DFT results

ZrVSe2Te2 (P3m1)
functional: HISS
magnetization M: 0.26 Bohr magnetons per atom

K4CuP2S8 (P-1)
functional: PBEsol+SOC
magnetization M: 0.07 Bohr magnetons per atom

TaFeAuAl (F-43m)
functional: revTPSS
remark: not the ground state
magnetization M: 0.39 Bohr magnetons per atom

GdAgO2 (R-3m)
functional: PBEsol+U
magnetization M: 1.75 Bohr magnetons per atom

Fe2Pd3Cu (P4/mmm), constrained to the Fe2Pd3Au lattice
functional: r2SCAN+rVV10
magnetization M: 1.21 Bohr magnetons per atom

MnP2 (P6/mmm)
functional: vdW-DF
remark: not the ground state
magnetization M: 0.00 Bohr magnetons per atom

AlB2-type CrB2 (P6/mmm)
functional: r2SCAN+SOC
magnetization M: 0.67 Bohr magnetons per atom

Mg2V2I3Br5 (Cm)
functional: rVV10
remark: not the ground state
magnetization M: 0.50 Bohr magnetons per atom

CrSeTe (P3m1)
functional: optB88-vdW
magnetization M: 0.79 Bohr magnetons per atom

Ta2SnVS8 (Pmm2)
functional: HISS
remark: doubtful
magnetization M: 0.20 Bohr magnetons per atom

BaSrCrTaO6 (F-43m), under 2 GPa pressure
functional: DFT-PBEsol
remark: not the ground state
magnetization M: 0.30 Bohr magnetons per atom

SrFe2O6 (P-31m)
functional: DFT (LDA)
remark: not the ground state
magnetization M: 0.63 Bohr magnetons per atom

CoPt4 (I4/m)
functional: TM
magnetization M: 0.62 Bohr magnetons per atom

Cr2MoMn (R-3m)
functional: DFT-PBEsol
remark: doubtful: a reported test of magnetic order or of stability may not show what is said of it
magnetization M: 0.06 Bohr magnetons per atom

ZrRu2N3 (P4/mmm)
functional: r2SCAN+SOC
magnetization M: 0.30 Bohr magnetons per atom

CaFe2Al3 (P4/mmm), +1.12% shear deformation between [110] and [001]
functional: DFT-r2SCAN
magnetization M: 0.76 Bohr magnetons per atom

W2IrCo (I4/mmm), constrained to the W2IrRh lattice
functional: vdW-DF-cx
magnetization M: 0.00 Bohr magnetons per atom

MoVS3Te (P3m1)
functional: DFT (LDA)
magnetization M: 0.10 Bohr magnetons per atom

Mn2C (I4/mcm)
functional: DFT-PBEsol
magnetization M: 0.18 Bohr magnetons per atom

Ir4Co (R-3m)
functional: DFT-HSE06
magnetization M: 0.43 Bohr magnetons per atom

Zr2FeZn (P4/mmm)
functional: PBEsol+SOC
magnetization M: 0.11 Bohr magnetons per atom

LaIrCo2 (C2/m)
functional: DFT-r2SCAN
magnetization M: 0.81 Bohr magnetons per atom

Mn3Cu (Pm-3m), on the lattice of Mn3Pt
functional: DFT-r2SCAN
magnetization M: 2.78 Bohr magnetons per atom

Ni2CuZn (C2/m), on the lattice of Ir2CuZn
functional: LDA (VWN)
magnetization M: 0.00 Bohr magnetons per atom